[GGA-PBEsol] rhombohedral Sr2LaAl9 in R-3m, with the lattice vectors of Ca2LaAl9: phonon-induced electrical resistivity parallel to the basal plane at 300 K = 27.61 micro-ohm cm, ρph(300 K) along c = 35.84 micro-ohm cm, EPC constant λ = 0.373, mean free path of electrons at 300 K = 7.359 nm
[HISS] Be5Ti in P6/mmm: atomic volume = 9.2 A^3/atom
[BEEF-vdW] BaTeSe2 in P4mm, -1% biaxial strain in the (001) plane: atomic volume = 32.3 A^3/atom
[HSE06] rhombohedral Na3HgF6 in R3: atomic volume = 14.7 A^3/atom
[rigid-ion Morse (force field)] monoclinic Mg4CoNiO6 in C2/m: polycrystalline shear wave velocity = 4.741 km s⁻¹, Debye temperature ΘD from the average sound velocity = 740.6 K
[HSE06] monoclinic CoIrSb2Te2 in P21: mean separation ⟨d⟩ between iridium and its 6 closest neighbors = 2.648 Å, mean separation ⟨d⟩ between cobalt and its 6 closest neighbors = 2.584 Å
[GGA-PBEsol] MgZn3Se2Te2 in P3m1: bulk modulus = 51 GPa
[GGA-PBEsol] ScGaCO in R-3m: calculated band-gap energy = 0.59 eV
[r²SCAN] orthorhombic ordered Ga0.75Al0.25P0.25As0.75 in Amm2: lowest zone-centre optic mode frequency (negative when imaginary) = 65.62 cm-1
[PET-OMAD-S (machine-learned potential)] tetragonal YScP2 in P4/mmm: bulk modulus = 89 GPa
[r²SCAN] trigonal Ir2Al2Ge in P-3m1: lowest zone-centre optic mode frequency (negative when imaginary) = 121.1 cm-1
[SevenNet-l3i5 (machine-learned potential)] tetragonal Mg4NiZn3 in P4/mmm (remark: doubtful: it relaxed to a cell whose proportions differ from the given one's by over 8%): atomic volume = 17.1 A^3/atom